{"compound": "ZrVCu2Si4", "space_group": "P4mm", "method": "DFT (PBEsol)", "bulk modulus [GPa]": 155}
{"compound": "trigonal Hg2MgSeTe2", "space_group": "No. 156", "method": "vdW-DF3-opt2", "bulk modulus [GPa]": 39}